Calculated properties

At the LAK ΔSCF on r²SCAN geometries level, an O atom (neighbours Zn at 1.98 Å (which has 4 O), Zn at 2.00 Å (4 O), Zn at 2.16 Å (4 O), In at 2.20 Å (5 O); 1.61 Å from the defect) at an O vacancy (charge +2; the missing O was bonded to 1 In and 3 Zn; nearest metals Zn at 1.8 Å, Zn at 2.0 Å, In at 2.7 Å, Zn at 2.7 Å and In at 3.3 Å) in amorphous indium zinc oxide with an atomic In:Zn ratio of 2:1 (remark: not checked against measurements; a learned potential made the glass; without the cell's charged background, about 0.2 eV higher per unit of positive charge) shows a core-level O 1s binding-energy shift (relative to its element's mean in the defect-free film) of 0.75 eV.
At the DD-r²SCAN level, Cr on Ge's site in rutile GeO2 (space group P42/mnm) (net spin 2 μB at charge 0 and 3 μB at charge -1) (remark: such values missed their lab check) shows a vertical emission energy if radiative (electron capture at charge 0) of 2.34 eV, a vertical photoionization energy (electron release from charge -1) of 4.17 eV, a vertical emission energy if radiative (hole capture at charge -1) of 0.83 eV and a vertical photoionization energy (hole release from charge 0) of 2.66 eV.
According to r²SCAN on r²SCAN+rVV10 geometries, a surface O atom (bonded to H and Si; donating an H bond to Br; 1.3 Å below the adsorbate-free surface's top heavy atom) beside reacted HBr (split into CH3Br (with CH3 from the slab, with no bond to the surface) and H (on O)) on α-cristobalite SiO2(101) with 4.9 OCH3 per nm² (coverage 0.61 per nm²) (remark: other products may be lower) has a Bader charge of O (ground state) of -1.47 e and a Bader charge of O (with the core hole, counting its charge) of -0.85 e.
According to RPBE//r²SCAN+rVV10, the etch step *TiF2 + HF(g) → *TiF2-F + H (on 1 O) (HF splitting its H-F bond; once the site has reacted with 2 HF) on bare (001) face of tetragonal-phase SrTiO3, terminated by a TiO2 plane (surface unit cell of 1.21 nm²) (remark: not checked against measurements; a barrierless path may exist; a lower path may exist; the reference surface relaxed to a lower form) has a transition-state energy (relative to the separated reactants) of 0.08 eV.
According to DFT (PBEsol), the band of the rock of SiH3 bonded to Si (2 modes per cell) at the reacting site after the step Si2H6(g) → Si2H5* + H* (at two bonded surface atoms (bare Si and bare Ge)) on otherwise H-terminated Si(110) (1.3 nm² supercell) (remark: not checked against measurements; the product may have lower forms) has an infrared intensity (per cell, field normal to the surface) of 7.6 km/mol.
According to DFT (LDA), monoclinic (P21/c) Hf0.5Zr0.5O2 with Se on 1.56% of the anion sites (fully relaxed, single Hf16Zr16O63Se SQS) (remark: not checked against measurements) has an energy relative to the polar Pca21 phase of -50.5 meV per formula unit.
According to r²SCAN + harmonic transition-state theory, Br(i) migration in Ti5Si3 (space group P63/mcm) (parallel to [001], where diffusion is fastest) (remark: not checked against measurements; one saddle of the network is mostly a move of host atoms, with an assumed prefactor) has a log10 of the diffusivity in m²/s (100 °C) of -44.5, a log10 of the diffusivity in m²/s (400 °C) of -27.6, a log10 of the diffusivity in m²/s (800 °C) of -19.8, an activation energy of diffusion (Arrhenius slope at 400 °C) of 2.81 eV and a log10 of the diffusion prefactor D0 in m²/s (400 °C) of -6.6.
At the hybrid DFT (HSE06) level, arsenic-site iodine in luzonite-type AlGa3As4 (chemically ordered alloy) shows a distance from the I atom to its nearest neighbour, Al (charge +2) of 2.76 Å, a displacement of the I atom from the lattice site (charge +2) of 0.01 Å, a distance from the I atom to its nearest neighbour, Al (charge 0) of 2.71 Å and a displacement of the I atom from the lattice site (charge 0) of 0.11 Å.
According to r²SCAN+rVV10, a (100)-oriented anatase TiO2/SnO2 superlattice (2 and 2 cation planes in turn, stress-free, space group Pmna) (remark: not checked against measurements) has a theoretical band gap of 3.43 eV.
According to PBEsol (partly with r²SCAN force constants) + T-matrix, the iron interstitial in alpha-Al2O3 (charge state +2) (remark: not checked against measurements; the defect's scattering is probably a little low; a charged defect's resonance can depend on the cell's size) has a lowest resonant phonon-scattering frequency (sharp or broad, from the scattering phase shifts) of 7.1 THz.
At the LAK on r²SCAN geometries level, AlSb (space group F-43m) doped with 5.4×10²⁰ cm⁻³ Cd occupying 3.12% of the Al sublattice (ordered neutral dopants, r2SCAN+rVV10 lattice parameters of the pristine host, spin-orbit coupling neglected) (remark: not checked against measurements) shows a shift of the valence band edge on doping (aligned at the host's cores) of 0.121 eV, a spectral weight kept by the valence band edge of 90 %, a share of the valence band edge on Cd of 2.9 %, a shift of the conduction band edge on doping (aligned at the host's cores) of 0.046 eV, a spectral weight kept by the conduction band edge of 98 % and a share of the conduction band edge on Cd of 0.8 %.
According to HSE06 on r²SCAN geometries, an In atom (bonded to 5 O; 2.69 Å from the defect) at interstitial H (charge -1; as a hydroxyl; nearest metals Ga at 2.4 Å, Ga at 2.5 Å, In at 2.6 Å, In at 2.7 Å and Zn at 3.2 Å) in amorphous indium gallium zinc oxide with an atomic ratio of In:Ga:Zn = 3:1:2 (remark: such values missed their lab check, which had only other elements; a learned potential made the glass; it may ionize in a larger cell; metals trap two of the electrons, and in HSE06 such forms are almost never as stable as charge +1; the sign means little, as η is near 1) has a quadrupole coupling C_Q of ¹¹⁵In of 216 MHz.
According to HSE06 on r²SCAN geometries, a lattice P atom given an initial recoil energy in InP (space group F-43m) (PKA bonded to 4 In, 144-atom supercell, T = 0 K, recoil about 3° off [-1-1-1] and 3° from the direction to a bonded neighbor, impact parameter 0.1 Å with the In atom 2.5 Å ahead, single trajectory at a PKA energy of 17.2 eV) (remark: not checked against measurements) has an energy stored in the relaxed damage of 5.64 eV.
According to r²SCAN-D4//ωB97X-D3(BJ), gas-phase ligand exchange between Hf(C2H5)F3 and Zn(C2H5)2 to form Hf(C2H5)2F2 and Zn(C2H5)F (remark: not checked against measurements) has a reaction enthalpy at 298 K of 113.2 kJ/mol.
At the LAK on r²SCAN geometries level, a Ga atom (bonded to 5 O; 3.91 Å from the defect) at an O vacancy holding one H (charge +1; as H on metal; the missing O was bonded to 2 In and 2 Ga; nearest metals Ga at 2.0 Å, In at 2.0 Å, In at 2.2 Å, Ga at 2.5 Å and Ga at 3.7 Å) in amorphous indium gallium oxide with an atomic In:Ga ratio of 2:1 (remark: such values missed their lab check; a learned potential made the glass) shows a quadrupole coupling C_Q of ⁷¹Ga of 13.8 MHz.
According to DFT (r2SCAN), tungsten at a substitutional site in diamond (C) (-1 charge state with 1 unpaired e⁻) (remark: rough, as its electronic state depends on the k-points) has a distance from W to C (the 4 nearest C) of 1.87 Å.
At the HISS level, the titanium interstitial in GaAs (total magnetic moment 2 μB for q = +2 and 3 μB for q = +1) (remark: such values missed their lab check) shows an emission width at 0 K (electron capture at charge +2) of 0.12 eV and an emission width at 0 K (hole capture at charge +1) of 0.12 eV.
At the harmonic transition-state theory on r²SCAN+rVV10//rev-vdW-DF2 level, the reaction CoCp(CO)2* → Co(CO)2* + (Cp)* on Si-terminated CoSi2(111) precovered with 16.1 Si per nm² (1.49 nm² cell) (remark: the same calculation in rev-vdW-DF2 missed its lab check on clean surfaces' barriers; DFT didn't follow the whole path; may be too fast, as any rise to the separated fragments isn't counted) shows a log10 of the forward rate constant in s⁻¹ (200 °C) of 8.1, a log10 of the forward rate constant in s⁻¹ (300 °C) of 8.9, a log10 of the forward rate constant in s⁻¹ (400 °C) of 9.4 and a log10 of the reaction probability per collision from the gas (300 °C) of -0.3.
According to HSE06 ΔSCF on r²SCAN+rVV10 geometries, a surface Ge atom (bonded to 3 Ge, and to W of the adsorbate; 0.4 Å below the adsorbate-free surface's top heavy atom; one of 2 alike) beside the adsorbed product of the step WF5* → WF4* + F* (earlier: WF6 dissociates at its bond to F) on bare Ge(100) in the p(2×2) buckled-dimer reconstruction (adsorption density 0.78 nm⁻²) (remark: its lab check passed, but had no case like this; a 3p hole stands in for the 3d one; the product may have lower forms; less sure, as electrons probably drifted into a level that the hole pulls down) has a core-level Ge 3d5/2 binding energy (from the vacuum level of the adsorbate-free surface, calibrated to one measured line) of 33.62 eV and a core-level Ge 3d5/2 binding-energy shift (relative to the substrate's own line) of -0.21 eV.
According to r²SCAN with half a core hole, an O atom (of a hydroxyl; neighbours In at 2.09 Å (which has 5 O), In at 2.16 Å (6 O); H at 0.986 Å; 0.99 Å from the defect) at interstitial H (charge +1; as a hydroxyl; nearest metals Ga at 2.4 Å, In at 2.5 Å, In at 2.5 Å, Zn at 2.7 Å and Ga at 2.9 Å) in amorphous indium gallium zinc oxide with an atomic ratio of In:Ga:Zn = 1:3:2 (broadening = 1 eV, energy calibrated to expt. ZnO peak) (remark: such values missed their lab check; a learned potential made the glass) has an onset of the O K-edge absorption (where the cross-section reaches 0.25 Mb) of 532.66 eV, a centroid of the O K-edge absorption (over 528 to 548 eV) of 539.96 eV, a peak energy of the O K-edge absorption (1st of 3 peaks) of 534.3 eV, a peak energy of the O K-edge absorption (2nd of 3 peaks) of 540.1 eV and a peak energy of the O K-edge absorption (3rd of 3 peaks) of 545.1 eV.
According to DFT (PBEsol), W (space group Pm-3n) (A15 structure, in tension along [110], other stresses relaxed) (remark: past the first instability in r2SCAN) has a true tensile stress (at 17.5% tensile strain) of 34.6 GPa, a true tensile stress (at 20% tensile strain) of 35.3 GPa, a true tensile stress (at 22.5% tensile strain) of 35.1 GPa and a true tensile stress (at 25% tensile strain) of 34.6 GPa.
At the RPBE//rev-vdW-DF2 level, Ru(Me-amd)2(CO)2 adsorbed on Ru(10-15) precovered with 5.9 CH3 per nm² (1.69 nm² cell, Me-amd: N,N'-dimethylacetamidinate) (remark: the same calculation in rev-vdW-DF2 missed its lab check on clean surfaces; the layer rearranges into a higher form than its reference, and a lower one may exist; the search may have missed a lower arrangement of the layer) shows an adsorption energy (negative if bound) of 3.36 eV.
According to r²SCAN+rVV10, a top In atom (originally bonded to 3 O and 3 F) carrying 3 tfac (the surface has 3 F fewer; tfac = trifluoroacetylacetonate) on In2O3(111) (bixbyite, Ia-3, fluorinated surface, 3.4 F/nm²) (surface unit cell of 1.78 nm²) (remark: a state may be metastable) has a Bader charge of the In atom of 2.06 e, a total Bader charge of the ligands of -2.16 e, an outward displacement of the In atom of 3.10 Å, a length of the In atom's shortest bond to the surface of 2.09 Å and a number of the In atom's remaining bonds to the surface of 1.
According to optB86b-vdW, a bilayer of SnSSe (S-Sn-Se from the bottom) on PtSe2 in AbC CaB stacking (sites lettered from the bottom, anions in capitals, strained to a common lattice) (remark: not checked against measurements; sensitive to the choice of valence shells) has an energy relative to AbC AbC stacking of 116.16 meV per unit cell and an interlayer spacing between the facing atomic planes of 3.686 Å.